BiSbTe3 [C2/m], temperature: 600, bands: hse06, carriers: electrons, doping: 19
functional: perturbation theory (r²SCAN)
electronic permittivity, as AMSET was given it: 22.7

tetragonal MgHgZn2Se4 [#121]
functional: perturbation theory (r²SCAN)
electronic permittivity, as AMSET was given it: 6.5

tetragonal IrZnGa2 [#102], temperature: 600, bands: hse06, carriers: holes, doping: 19
functional: perturbation theory (r²SCAN)
electronic permittivity, as AMSET was given it: 17.9

InAlSb2 [I-42d], temperature: 300, bands: hse06, carriers: holes, doping: 19
functional: perturbation theory (r²SCAN)
electronic permittivity, as AMSET was given it: 12.0

stishovite (silica) [#136], temperature: 300, bands: hse06, carriers: electrons, doping: 19
functional: perturbation theory (r²SCAN)
electronic permittivity, as AMSET was given it: 3.3

monoclinic mercurous tungstate (Hg2WO4) [#15], temperature: 600, bands: hse06, carriers: holes, doping: 19
functional: perturbation theory (r²SCAN+U)
electronic permittivity, as AMSET was given it: 5.6

rhombohedral Bi2MgTe4 [#166]
functional: perturbation theory (r²SCAN)
electronic permittivity, as AMSET was given it: 15.9

triclinic Ag2InGaTe2Se2 [#1]
functional: perturbation theory (r²SCAN)
electronic permittivity, as AMSET was given it: 9.0

chalcopyrite Ga2SbAs
functional: perturbation theory (r²SCAN)
electronic permittivity, as AMSET was given it: 13.5

orthorhombic mercury sulfide (HgS) [#62], temperature: 600, bands: hse06, carriers: electrons, doping: 19
functional: perturbation theory (r²SCAN)
electronic permittivity, as AMSET was given it: 6.3

tetragonal AgAuGaAlTe4 [#82], temperature: 600, bands: hse06, carriers: holes, doping: 19
functional: perturbation theory (r²SCAN)
electronic permittivity, as AMSET was given it: 10.6

monoclinic GeSiSe3 [#12]
functional: perturbation theory (r²SCAN)
electronic permittivity, as AMSET was given it: 7.3

cubic SiC4 [#224], temperature: 900, bands: hse06, carriers: holes, doping: 19
functional: perturbation theory (r²SCAN)
electronic permittivity, as AMSET was given it: 3.3

rhombohedral Sr2BiI [#166], temperature: 900, bands: hse06, carriers: electrons, doping: 19
functional: perturbation theory (r²SCAN)
electronic permittivity, as AMSET was given it: 6.3

Hf4Zr6Co9AuSn2Bi8 [P-4], temperature: 900, bands: hse06, carriers: electrons, doping: 19
functional: perturbation theory (r²SCAN)
electronic permittivity, as AMSET was given it: 19.0

Ba3MgTe2S3 [P-62m], temperature: 600, bands: hse06, carriers: electrons, doping: 19
functional: perturbation theory (r²SCAN)
electronic permittivity, as AMSET was given it: 7.1

cubic KBaYWO6 [#216], temperature: 900, bands: hse06, carriers: electrons, doping: 19
functional: perturbation theory (r²SCAN)
electronic permittivity, as AMSET was given it: 4.3

rhombohedral Sb2TeSe2 [#160], temperature: 600, bands: hse06, carriers: electrons, doping: 19
functional: perturbation theory (r²SCAN)
electronic permittivity, as AMSET was given it: 25.7

Pb2PoTe [Fd-3m], temperature: 300, bands: hse06, carriers: holes, doping: 19
functional: perturbation theory (r²SCAN)
electronic permittivity, as AMSET was given it: 28.4

tetragonal Ag2ZnGeS4 [#111], temperature: 900, bands: hse06, carriers: holes, doping: 19
functional: perturbation theory (r²SCAN)
electronic permittivity, as AMSET was given it: 6.6

trigonal InGa12AlN14 [#143]
functional: perturbation theory (r²SCAN)
electronic permittivity, as AMSET was given it: 5.5

tetragonal HgAl2GeAs4 [#121], temperature: 600, bands: hse06, carriers: electrons, doping: 19
functional: perturbation theory (r²SCAN)
electronic permittivity, as AMSET was given it: 12.1

orthorhombic SbSe [#64], temperature: 600, bands: hse06, carriers: electrons, doping: 19
functional: perturbation theory (r²SCAN)
electronic permittivity, as AMSET was given it: 18.4

HgZn3Sb8 [P21], temperature: 600, bands: hse06, carriers: holes, doping: 19
functional: perturbation theory (r²SCAN)
electronic permittivity, as AMSET was given it: 13.9

orthorhombic IrSbS3 [#62], temperature: 600, bands: hse06, carriers: electrons, doping: 19
functional: perturbation theory (r²SCAN)
electronic permittivity, as AMSET was given it: 13.6

kesterite Ag2CdSnSe4, temperature: 300, bands: hse06, carriers: holes, doping: 19
functional: perturbation theory (r²SCAN)
electronic permittivity, as AMSET was given it: 9.0

cubic ZrAuGa [#216], temperature: 900, bands: hse06, carriers: holes, doping: 19
functional: perturbation theory (r²SCAN)
electronic permittivity, as AMSET was given it: 19.7

cubic K2PbUO6 [#225], temperature: 900, bands: hse06, carriers: electrons, doping: 19
functional: perturbation theory (r²SCAN)
electronic permittivity, as AMSET was given it: 5.1

orthorhombic PbSn2Te3 [#36], temperature: 600, bands: hse06, carriers: holes, doping: 19
functional: perturbation theory (r²SCAN)
electronic permittivity, as AMSET was given it: 20.8

tetragonal BaLa2ZnTe5 [#140], temperature: 900, bands: hse06, carriers: electrons, doping: 19
functional: perturbation theory (r²SCAN)
electronic permittivity, as AMSET was given it: 9.0

monoclinic Zn13Sb10 [#5], temperature: 600, bands: hse06, carriers: holes, doping: 19
functional: perturbation theory (r²SCAN)
electronic permittivity, as AMSET was given it: 25.2

AgCuZn2Au2Si2Te8 [P1]
functional: perturbation theory (r²SCAN)
electronic permittivity, as AMSET was given it: 10.9